DFT results

Calculations on the (111) surface of LiFe2Ga4 (P4/mmm) with r2SCAN yield a surface energy σ of 1.32 J/m2.

Calculations on Ti₃Mo₂Mn₄Al₃C₆ (Cmcm) with PBEsol yield a largest atom-resolved magnetic moment of 0.91 Bohr magnetons, a magnetisation μ_0M of 0.00 T, an absolute value of the spin polarization at E_F of 0.00 % and an energy gain of the FM state over the most stable alternative spin configuration of -18 meV per magnetic atom.

With a test of r2SCAN+rVV10's magnetic order (no splitting calculated), we obtain for NH₄CrCl₃ (P2₁/c) a mean altermagnetic spin-splitting energy calculated with the HSE06 hybrid functional of 0.000 eV.

Calculations on GdNbSiN₄ (P2₁/c) with r2SCAN yield an E_form of -1.44 eV atom⁻¹.